Calculated properties

| formula | symmetry | system | method | remark | result |
|---|---|---|---|---|---|
| amorphous Ga-Zn mixed oxide with a molar Ga-to-Zn ratio of 1:1 | - | O atom (neighbours Ga at 1.86 Å (which has 4 O), Ga at 1.89 Å (4 O), Zn at 1.96 Å (4 O); 3.16 Å from the defect) at an O vacancy (charge +2; the missing O was bonded to 2 Ga and 1 Zn; nearest metals Zn at 2.7 Å, Ga at 2.7 Å, Ga at 3.1 Å, Zn at 3.7 Å and Ga at 3.8 Å), broadened by 1 eV, energy scale aligned to the experimental peak of ZnO | r2SCAN with a full core hole | such values missed their lab check; a learned potential made the glass | O K-edge absorption onset at a cross section of 0.25 Mb 532.32 eV; centroid energy of the O K-edge absorption spectrum between 528 and 548 eV 538.45 eV; energy position of peak 1 of 4 in the O K-edge X-ray absorption near-edge structure 533.8 eV; E$_{peak}$ (O K-edge XAS, 2nd of 4 peaks) 535.7 eV; E$_{peak}$ (O K-edge absorption, peak 3 of 4) 540.2 eV; oxygen K-edge absorption peak energy (4th of 4 peaks) 542.8 eV |
| hydroxylated (0001) surface of hexagonal La$_2$O$_3$ with 10.0 OH groups per nm² | - | Al atom (in CH3AlCl; bonded to C and Cl, and to 2 O of the surface) of the adsorbed product of the step O-H* + AlMe2Cl → O-AlMeCl* + CH4, θ = 0.83 nm⁻² | r2SCAN+rVV10 | one of several forms of this termination; the surface is metastable, as it has a lower form; the product may have lower forms | d(Al–C) 1.97 Å; d(Al–Cl) 2.21 Å; shortest Al–O bond length to the surface 1.75 Å; longest Al–O(surf) bond length 1.79 Å; height above the topmost non-hydrogen atom of the adsorbate-free surface 0.9 Å |
| beta-Si$_3$N$_4$ | - | B-Si pair (B$_{Si}$–Si$_{N}$), N site, CN = 3 (Si), d$_{avg}$ = 1.73 Å, M = 1 μB (q = +1), 0 μB (q = 0) | r²SCAN | the same atoms are lower as another defect; this method missed its lab check | E(+/0) - E$_{VBM}$ 1.15 eV; E$_{CBM}$ - E(+/0) 3.84 eV |
| cubic AuAl$_2$ | Fm-3m | vacancy-mediated migration of Bi, replacing aluminum, with an aluminum-site vacancy as its partner | r²SCAN | - | Bader charge of Bi in the lowest-energy configuration 0.24 e; Bi magnetic moment in the lowest-energy configuration 0 Bohr magnetons; defect-induced volume change upon relaxation, lowest-energy state 11.4 Å³; shortest Bi-Au distance in the lowest-energy state 2.75 Å; shortest Bi-Al distance in the lowest-energy state 3.11 Å |
| substitutional Ga on the Si site near the interface of Si$_3$N$_4$ on the polar faces of GaN | - | 0.8 Å into the amorphous Si3N4 from interface 2, the N face, (000-1), of GaN against Si3N4, at a site bonded to 4 N | HSE06 | one site in one model; the glass itself may hold the carrier; this method missed its lab check | ε(0/-1) − E$_{VBM}$, GaN 0.81 eV; (0/-1) charge transition level below the CBM of GaN 2.40 eV; thermodynamic charge-state transition energy (0/-1) measured from the valence band top of amorphous Si$_3$N$_4$ 0.50 eV; energy from the 0/-1 transition level up to the amorphous Si$_3$N$_4$ CBM 3.94 eV |
| RuAl | Pm-3m | H-O pair (interstitial H and interstitial O), CsCl type structure, 108-site supercell, 3.76 Å apart, sharing no host neighbours, H beside 2 Ru and 2 Al, O beside 2 Al and 2 Ru | r²SCAN | not checked against measurements | E$_{bind}$ (> 0 attractive, < 0 repulsive) -0.071 eV |
| β-Ga$_2$O$_3$ | C2/m | C dopant on an O site, charge -1, spin 1/2, on the O site with 3 Ga at a mean 1.87 Å, about Cs symmetry, nucleus: O with 3 Ga at 1.87 to 1.94 Å, 3.06 Å from the atom with the most spin, mean of 2 alike | HSE06 | - | Fermi contact hyperfine coupling a$_{iso}$ of ¹⁷O -7.18 MHz; ¹⁷O anisotropic HFCC A$_{aniso}$ (A∥ = A$_{iso}$ + 2A_aniso) -2.25 MHz; ¹⁷O quadrupole coupling constant 4.97 MHz; asymmetry parameter η 0.19; net spin within the atom's Voronoi cell 0.012 electrons; s contribution to the site's PAW-sphere spin magnetisation 0.001 electrons |
| tetragonal Al$_3$Ti | I4/mmm | freestanding 1.13-nm-thick (101)-oriented thin film, D0_22, 13-layer slab, both surfaces Al-terminated, cleavage plane 0.87 Å above the next Al plane, T = 300 K, transport along [010], atomic-sphere projection | r²SCAN | - | proportion of the total ballistic conductance G$_{bal}$ in atomic plane 7 from the top (a plane of titanium) 26.2 % |
| gaseous YOBr | - | name: bromooxoyttrium | binary-encounter-Bethe (BEB) theory on G0W0 levels//ωB97X-D3(BJ) | not checked against measurements | Maxwellian electron-impact ionization rate coefficient at T$_e$ = 2 eV 6.2e-16 m³/s; Maxwellian electron-impact ionization rate coefficient at T$_e$ = 3 eV 4.4e-15 m³/s; Maxwellian electron-impact ionization rate coefficient at T$_e$ = 5 eV 2.3e-14 m³/s; Maxwellian electron-impact ionization rate coefficient at T$_e$ = 10 eV 1e-13 m³/s |
| the reaction CH3OH* → CH3* + OH* on Ru(0001) precovered with 1.3 hfac per nm² | - | 1.59 nm² cell, hfac: hexafluoroacetylacetonate | r2SCAN+rVV10//rev-vdW-DF2 | not checked against measurements | reaction energy relative to isolated adsorbed species, without coadsorbate interactions -0.84 eV |
| cubic BN | F-43m | primary knock-on nitrogen atom, E$_{PKA}$ = 35.7 eV, one run, T = 0 K, 184 atoms, CN = 4 (B), initial velocity along [-0.2 -1 -0.57], 29° off the PKA→bonded neighbor vector, impact parameter b = 0.8 Å to B 1.4 Å ahead | r2SCAN molecular dynamics | - | time of maximum potential energy 27.9 fs; distance of the primary knock-on atom (PKA) from its initial position when the potential energy is highest 2.43 Å; d$_{min}$(B–B) reached in the cell 1.72 Å; minimum B–N distance reached in the cell 1.03 Å; d$_{min}$(N–N) reached in the cell 1.17 Å |
| Hf$_{0.5}$Zr$_{0.5}$O$_2$:(La,H) in the polar Pca2₁ phase, 6.25% cation-site La and 3.12% anion-site H | - | zero external stress, random alloy modelled by one Hf$_{15}$Zr$_{15}$La$_2$O$_{62}$H$_2$ SQS | HSE06 | - | mean strain-clamped static permittivity, electronic plus ionic 23.0; static dielectric constant along the long a axis at fixed strain 20.0; constant-strain static dielectric constant, b-axis component 24.4; static dielectric constant along the polar c axis at fixed strain 24.7 |
| β-SiC | - | Ni dopant on a Si site, 3C polytype, charge +1, spin 1/2, about C3v symmetry, nucleus: Si with 4 C at 1.87 to 1.91 Å, 3.08 Å from the atom with the most spin, mean of 6 alike | PBEsol on HSE06 geometries | - | net spin within the atom's Voronoi cell 0.002 electrons |
| wurtzite AlN | - | Pd dopant on an Al site, total spin moment of 2 μB in the -1 charge state and 1 μB in the -2 charge state | HSE06 | such barriers missed their lab check, and real ones can be far lower | classical activation energy for electron capture at charge -1, from the CC diagram 1.02 eV; E$_b$ (Marcus), electron capture, q = -1 0.82 eV |
| reaction Ni(tmeda)Cl$_2$* + Al(C$_2$H$_5$)$_2$* → Ni(tmeda)Cl* + Al(C$_2$H$_5$)$_2$Cl* on Al-terminated Ni$_2$Al$_3$(10-11) | - | tmeda: tetramethylethylenediamine | harmonic transition-state theory on rev-vdW-DF2 | this method missed its lab check on barriers | log10 of the forward rate constant in site⁻¹ s⁻¹ at 200 °C and unit coverages 5.1; log10 of the forward rate constant in site⁻¹ s⁻¹ at 300 °C and unit coverages 6.3; log10 of the forward rate constant in site⁻¹ s⁻¹ at 400 °C and unit coverages 7.1; log10 of the backward rate constant in site⁻¹ s⁻¹ at 300 °C and unit coverages 1.9 |
| cubic Sc$_2$O$_3$ | Ia-3 | H at an interstitial site, total spin moment of 1 μB in the 0 charge state and 0 μB in the -1 charge state | DD-r2SCAN | one charge is never the lowest (negative U); such barriers missed their lab check, and real ones can be far lower | classical activation energy for electron capture at charge 0, from the CC diagram 0.79 eV; E$_b$ (Marcus), electron capture, q = 0 0.81 eV; nonradiative hole capture barrier in the Marcus approximation, charge state -1 before capture 0.19 eV |
| MoH(O)$_2$Cl + BH$_3$ → MoH$_2$(O)$_2$ + BH$_2$Cl (gas-phase ligand exchange) | - | - | ωB97X-D3(BJ) | - | Mo–H internuclear separation for the new bond in the first-listed product 1.72 Å; Mayer bond index for the Mo-H bond formed in the first product 0.94; Hirshfeld charge of Mo in the first product 0.86 e |
| amorphous In-Zn mixed oxide with a molar In-to-Zn ratio of 1:5 | - | O atom (neighbours Zn at 1.97 Å (which has 4 O), Zn at 2.01 Å (4 O), Zn at 2.02 Å (3 O), Zn at 2.06 Å (5 O); 2.65 Å from the defect) at an O vacancy holding one H (charge -1; as H on metal; the missing O was bonded to 1 In and 3 Zn; nearest metals Zn at 1.8 Å, Zn at 2.0 Å, Zn at 2.2 Å, In at 2.7 Å and Zn at 3.0 Å) | r2SCAN ΔSCF | not checked against measurements; a learned potential made the glass; it may ionize in a larger cell; metals trap two of the electrons, and in HSE06 such forms are almost never as stable as charge +1; includes a lasting rearrangement of the glass; without the cell's charged background, about 0.2 eV higher per unit of positive charge | ΔBE(O 1s) relative to the O mean in the defect-free film 0.08 eV |
| amorphous In-Zn mixed oxide with a molar In-to-Zn ratio of 2:1 | - | O atom (bonded to 2 In and 2 Zn; 3.37 Å from the defect) at an O vacancy holding two H (charge +2; as one H on metal and a hydroxyl; the missing O was bonded to 1 In and 2 Zn; nearest metals Zn at 1.7 Å, In at 2.1 Å, Zn at 2.5 Å, In at 3.4 Å and In at 3.5 Å) | r²SCAN | not checked against measurements; a learned potential made the glass; without the cell's charged background, about 0.2 eV higher per unit of positive charge; with the core hole its sign may differ | ΔE$_B$(O 1s, initial state) with respect to the pristine-film O average 0.53 eV; initial-state contribution to the O 1s binding energy shift, referenced to the same atom with no defect present 0.30 eV |
| Hf$_{0.5}$Zr$_{0.5}$O$_2$ in the tetragonal P42/nmc structure with Sr replacing 6.25% of the cations, charge-balanced by vacancies on 3.12% of the O sites | - | coherent with the (001) plane of the polar phase at +2% biaxial strain, in its own most stable orientation, one SQS supercell (Hf$_{15}$Zr$_{15}$Sr$_2$O$_{62}$) | PBEsol | the same calculation in r2SCAN+rVV10 missed its lab check; the tetragonal cell is distorted, and is tetragonal only on average | ΔE vs. polar Pca21 film -7.8 meV per formula unit |
| otherwise clean Ge(001)-2×1, with one P atom as the first atom's partner in its dimer | - | reaction Cl* + H* → HCl(g) (recombinative desorption) at neighbouring atoms of two dimers in one row (Ge-Cl and Ge-H), 2.56 nm² cell | RPBE//r2SCAN+rVV10 | not checked against measurements | net reaction energy to the desorbed, separated products 1.49 eV; E$_{rxn}$, adsorbed final state, no desorption 1.46 eV; product desorption energy 0.03 eV |
| isolated slab with 6 metal-atom layers built from bulk P21/c ZrO$_2$ in the (001) orientation | - | 2×1 cell, bare, doped with 1 N for O and 1 F for O per 54 Å² cell, dopants in the second cation layer | r2SCAN+rVV10 | not checked against measurements | shortest nitrogen–fluorine distance 3.40 Å; mean bond-vector change far from the dopant atoms 0.01 Å |
| amorphous In-Ga-Zn oxide (In:Ga:Zn = 1:2:1) | - | O atom (bonded to 1 In and 2 Ga; 3.32 Å from the defect) at an O vacancy (charge +2; the missing O was bonded to 1 In, 2 Ga and 1 Zn; nearest metals In at 2.2 Å, Ga at 2.3 Å, Ga at 2.3 Å, Zn at 2.4 Å and Ga at 3.2 Å) | r²SCAN | such values missed their lab check; a learned potential made the glass; includes a lasting rearrangement of the glass; the sign means little, as η is near 1 | ¹⁷O quadrupole coupling constant (C_Q) 3.81 MHz; electric field gradient asymmetry parameter 0.91 |
| Mo(110) with 0.5 ML O in threefold hollows, (2×1) | - | band of the rock of NH2 bonded to two Mo (mixed with the twist of NH2 bonded to two Mo; the lower in wavenumber of 2 such; one mode per cell) at the reacting site after the step NH3 → NH2* + H* (NH3 dissociates at a bond to H), cell area 1.1 nm² | rev-vdW-DF2 | not checked against measurements; the product may have lower forms | IR band intensity per simulation cell (electric field along the surface normal) 0.1 km/mol |